Calculated properties

Pt3Pd3Zn [P6_3/m], neutral interstitial O atom (O_i), 28-atom host supercell, chemical potentials taken from the elemental phases by MACE-MPA-0 (machine-learned potential) → formation energy 0.8 eV
SnSi4C [Imm2], neutral Si on the C site (Si_C), 30-atom host supercell, chemical potentials taken from the elemental phases by DFT-PBEsol → formation energy -1.5 eV
ordered Hf0.5Ti0.5NbO4 [Pm], neutral vacant O site (Va_O) (site 1 of 8), 24-atom host supercell, chemical potentials taken from the elemental phases by r²SCAN+D3(BJ) → formation energy 5.7 eV
Mg3Y2Cu [R-3m], neutral vacant Y site (Va_Y), 24-atom host supercell, chemical potentials taken from the elemental phases by DFT (LDA) (remark: doubtful: it includes the strain energy of another functional's geometry) → formation energy 1.7 eV
TiNbCSn [P-6m2], neutral vacant Sn site (Va_Sn) (next to 6 Sn and 6 Ti), 32-atom host supercell, chemical potentials taken from the elemental phases by vdW-DF-cx (remark: doubtful: it includes the strain energy of another functional's geometry) → formation energy 2.2 eV
ordered Hf0.5Ti0.5Se1.5Te0.5 [Pm], neutral vacant Se site (Va_Se) (site 1 of 3), 24-atom host supercell, chemical potentials taken from the elemental phases by PET-OMAD-S (machine-learned potential) (remark: doubtful: it includes the strain energy of another functional's geometry) → formation energy 2.5 eV
CaFeSn3 [I4mm], neutral Fe vacancy, 25-atom cell, from the pure elements by DFT-PBEsol → formation energy -0.3 eV
PbSn4Te5 [C2/m], neutral Sn vacancy (site 1 of 2), 30-atom cell, from the pure elements by PET-OMat-S (machine-learned potential) → formation energy 0.5 eV
In3GaTeSe3 [Pmn21], neutral Ga interstitial, 32-atom cell, from the pure elements by OFR2 (remark: doubtful: it includes the strain energy of another functional's geometry) → formation energy 1.2 eV
Fr3K2AgSb2 [R-3m], neutral Sb on the Ag site (Sb_Ag), 32-atom host supercell, chemical potentials taken from the elemental phases by DFT-PBEsol (remark: doubtful) → formation energy 0.9 eV
IrWO5 [Amm2], neutral vacant Ir site (Va_Ir), 28-atom host supercell, chemical potentials taken from the elemental phases by mBEEF (remark: doubtful: it includes the strain energy of another functional's geometry) → formation energy 1.3 eV
Nb5Ge2Sb [I4/mcm], neutral Nb vacancy (4-fold site), 32-atom cell, from the pure elements by PET-OMat-S (machine-learned potential) → formation energy 1.5 eV
LaGe2NbO8 [I-4], neutral vacant Ge site (Va_Ge) (site 2 of 2), 60-atom host supercell, chemical potentials taken from the elemental phases by DFT-r2SCAN → formation energy 8.4 eV
ordered In0.75Al0.25As0.5Sb0.5 [Amm2], neutral interstitial F atom (F_i), 32-atom host supercell, chemical potentials taken from the elemental phases by r²SCAN+D3(BJ)-ATM → formation energy -3.4 eV
ordered Sn0.5Ge0.5Se [P2_1/c], neutral interstitial O atom (O_i), 32-atom host supercell, chemical potentials taken from the elemental phases by r²SCAN+rVV10 → formation energy -1.2 eV
FeAl3Si2 [I4cm], neutral vacant Fe site (Va_Fe), 24-atom host supercell, chemical potentials taken from the elemental phases by r²SCAN+rVV10 → formation energy 2.6 eV
Ti4C2SbP [P-6m2], neutral vacant P site (Va_P), 32-atom host supercell, chemical potentials taken from the elemental phases by DFT (LDA) (remark: doubtful: it includes the strain energy of another functional's geometry) → formation energy 3.0 eV
HfZr2PtTe8 [P3m1], neutral vacant Te site (Va_Te) (site 3 of 8), 36-atom host supercell, chemical potentials taken from the elemental phases by SOGGA (remark: doubtful: it includes the strain energy of another functional's geometry) → formation energy 2.5 eV
WMoCuAl9 [P312], neutral Cu-on-Al antisite (site 1 of 4), 36-atom cell, from the pure elements by DFT-HSE06 (remark: doubtful: it includes the strain energy of another functional's geometry) → formation energy 0.7 eV
Ca3Pt2Rh2Ge4 [Immm], neutral Pt-on-Rh antisite, 33-atom cell, from the pure elements by DFT-HSE06 (remark: doubtful: it includes the strain energy of another functional's geometry) → formation energy 0.1 eV
Mg3InAlO6 [R3m], neutral vacant O site (Va_O) (site 6 of 6), 33-atom host supercell, chemical potentials taken from the elemental phases by DFT-r2SCAN → formation energy 5.2 eV
La2NiAu3Ge4 [P-4m2], neutral vacant Ge site (Va_Ge) (site 2 of 3), 30-atom host supercell, chemical potentials taken from the elemental phases by DFT-PBEsol → formation energy 0.7 eV
Na2SrSnI6 [R3], neutral Na vacancy (site 1 of 2), 40-atom cell, from the pure elements by PET-OMat-S+D3(BJ) (machine-learned potential) → formation energy 2.4 eV
SrPd2Ga [R-3m], neutral vacant Ga site (Va_Ga) (site 1 of 2), 48-atom host supercell, chemical potentials taken from the elemental phases by DFT-HSE06 (remark: doubtful: it includes the strain energy of another functional's geometry) → formation energy 2.0 eV
CaPtAs [P-6m2], neutral vacant As site (Va_As), 24-atom host supercell, chemical potentials taken from the elemental phases by rMS-RPBEl (remark: doubtful: it includes the strain energy of another functional's geometry) → formation energy 2.9 eV
ordered LaCd0.5Zn0.5AsO [P-4m2], neutral vacant As site (Va_As), 32-atom host supercell, chemical potentials taken from the elemental phases by DFT-r2SCAN (remark: doubtful) → formation energy 1.9 eV
ordered ZrSn0.5Si0.5Te [P-4m2], neutral vacant Zr site (Va_Zr), 24-atom host supercell, chemical potentials taken from the elemental phases by DFT-PBEsol → formation energy 3.0 eV
MgSnO2 [Aem2], neutral F interstitial, 32-atom cell, from the pure elements by HSE06+D3(BJ) (remark: doubtful: it includes the strain energy of another functional's geometry) → formation energy -1.7 eV
Ba2Au5Ge3 [P-4m2], neutral vacant Au site (Va_Au) (site 2 of 4), 30-atom host supercell, chemical potentials taken from the elemental phases by DFT-PBEsol → formation energy 0.7 eV
Sn3Ge9Si2 [P1], neutral vacant Ge site (Va_Ge) (site 8 of 9), 28-atom host supercell, chemical potentials taken from the elemental phases by DFT (LDA) (remark: doubtful: it includes the strain energy of another functional's geometry) → formation energy 1.7 eV
Sb6S2Te7 [P-1], neutral S interstitial, 30-atom cell, from the pure elements by vdW-DF-cx (remark: doubtful: it includes the strain energy of another functional's geometry) → formation energy 0.3 eV
Cd2SnO4 [Pbam], neutral Cd interstitial, 28-atom cell, from the pure elements by DFT-r2SCAN → formation energy 4.4 eV